Crystal & Symmetry & Functional & Result \\
\hline
monoclinic PuSe4Tl5 & No. 12 & r²SCAN+rVV10 shifted to the HSE06 gap & refractive index at 589 nm in a direction 5° from the a axis 3.61; refractive index at 589 nm approximately along c* 3.81; refractive index at 589 nm in a direction 5° from the b axis 4.00 \\
monoclinic Ba2Br2CdO2 & No. 12 & r²SCAN+rVV10 shifted to the HSE06 gap & refractive index at 589 nm in a direction 49° from the a axis 1.93; refractive index n_b at 589 nm 1.95; refractive index at 17° from [001] at a wavelength of 589 nm 1.95 \\
orthorhombic Ce2O6Pa & No. 71 & r2SCAN & unscreened Drude ħω_p 0.90 eV; minimum Drude plasma frequency over polarization directions 0.26 eV; lowest plasmon energy ħω_pl 14.74 eV; interband threshold energy E_ib 0.52 eV; percentage of solar radiation absorbed by an opaque slab 83 %; daylight transmission at 10 nm thickness 93 % \\
orthorhombic AsV2 & No. 64 & r2SCAN & average Bader volume per V atom 11.4 Å3; average Bader volume per As atom 20.9 Å3 \\
tetragonal Co4Ga3Ta & No. 139 & r2SCAN & calculated bandgap 0.00 eV \\
cubic AuCuInY & No. 216 & r2SCAN & average Bader volume per Y atom 14.7 Å3; average Bader volume per Cu atom 17.9 Å3; average Bader volume per Au atom 25.3 Å3; average Bader volume per In atom 20.5 Å3 \\
monoclinic AcK2O6Pu & No. 14 & r2SCAN & electron effective mass m* 20.00 m0 \\
YTiTaO6 & P21/c & r²SCAN with spin–orbit coupling & spin splitting of the valence band 0.00 meV; valence-band spin-splitting constant 0.00 eV Å; energy separation of the spin-split conduction bands 0.00 meV; linear spin-splitting coefficient of the conduction band 0.00 eV Å \\